Computed values

HSE06 hybrid DFT gives the neutral point defect O$_{i}$ in SnSiO$_{3}$ in R$\bar{3}$ (30-atom host supercell) a calculated widest gap in the density of states around E$_{F}$ of 3.427 eV and a calculated energy gap between occupied and unoccupied states of 3.427 eV. HSE06+D3(BJ) predicts that the point defect Zn$_{Cu}$ in Cu$_{2}$PtC$_{6}$N$_{8}$H$_{6}$ in P$\bar{3}$m1 (substitution level 1/6) has a calculated widest gap in the density of states around E$_{F}$ of 2.617 eV, a net spin magnetic moment per cell of 1 μB and a largest on-site spin moment of 0.139 μB. r2SCAN+rVV10 gives a neutral Cu interstitial in BaFeS2O8 in P-3 (36-atom cell) a calculated widest gap in the density of states around E$_{F}$ of 1.568 eV and a calculated energy gap between occupied and unoccupied states of 0.024 eV. optB86b-vdW gives Cl substituting for S (site 2 of 5) in a sheet of ZrSn4S10 (1 in 20) a calculated widest gap in the density of states around E$_{F}$ of 0.723 eV and a calculated energy gap between occupied and unoccupied states of 0.000 eV. In experiments on undoped GeO2 (rutile, P42/mnm), the optical gap is 5.35 eV (direct-allowed transition). HSE06 hybrid DFT gives the point defect Te$_{O}$ in rutile GeO$_{2}$ (substitution level 1/32) a calculated widest gap in the density of states around E$_{F}$ of 1.722 eV and a calculated energy gap between occupied and unoccupied states of 1.722 eV. B3LYP predicts that MgCd2ZnTe4 in Pm has a calculated widest gap in the density of states around E$_{F}$ of 1.988 eV and a calculated energy gap between occupied and unoccupied states of 1.988 eV. mTASK predicts that Sn$_{4}$Ge$_{2}$S$_{3}$Te$_{3}$ in Pm has a calculated widest gap in the density of states around E$_{F}$ of 0.661 eV and a calculated energy gap between occupied and unoccupied states of 0.661 eV. HSEsol+SOC predicts that the point defect In$_{Al}$ in Ga$_{3}$AlP$_{4}$ in I2$_{1}$2$_{1}$2$_{1}$ (substitution level 1/4) has a calculated widest gap in the density of states around E$_{F}$ of 2.123 eV and a calculated energy gap between occupied and unoccupied states of 2.123 eV. r2SCAN+D3(BJ) gives the point defect As$_{Se}$ (site 3 of 3) in Ga$_{8}$TeSe$_{3}$S$_{4}$ in Cm (dopant: As, 16.7%) a calculated widest gap in the density of states around E$_{F}$ of 1.222 eV and a calculated energy gap between occupied and unoccupied states of 0.000 eV. r2SCAN meta-GGA predicts that the neutral point defect Vac$_{Zr}$ in Zr$_{2}$TiGeO$_{8}$ in C222 (48-atom host supercell) has a calculated widest gap in the density of states around E$_{F}$ of 1.841 eV and a calculated energy gap between occupied and unoccupied states of 0.314 eV. As measured, undoped CdSnO3 (ilmenite, R-3) has a band gap of 3.07 eV. DD-PBE0 predicts that the point defect Er$_{Cd}$ in ilmenite-type CdSnO$_{3}$ (substitution level 1/8) (remark: doubtful) has a calculated widest gap in the density of states around E$_{F}$ of 2.643 eV, a net spin magnetic moment per cell of 3 μB and a largest on-site spin moment of 2.964 μB. HSE06 hybrid DFT predicts that Sr$_{2}$AlNbO$_{6}$ in I4/m has a calculated widest gap in the density of states around E$_{F}$ of 4.587 eV and a calculated energy gap between occupied and unoccupied states of 4.587 eV.